First-principles data

orthorhombic CuYCaTe2Se (Cmcm) by r2SCAN+rVV10 -> Ca-site Vzz -1.04 ×10²¹ V/m², ηQ(Ca) 0.71, modulus of the calcium nuclear quadrupole coupling e²Qq/h 1.03 MHz, highest ν_NQR(Ca) 0.209 MHz, Y-site Vzz -0.64 ×10²¹ V/m², ηQ(Y) 0.94
rhombohedral Zn17HfMg (R3m) by DFT (r2SCAN) -> Mg-site Vzz 1.06 ×10²¹ V/m², ηQ(Mg) 0.00, modulus of the magnesium nuclear quadrupole coupling e²Qq/h 5.11 MHz, highest ν_NQR(Mg) 1.53 MHz, Hf-site Vzz 4.75 ×10²¹ V/m², ηQ(Hf) 0.00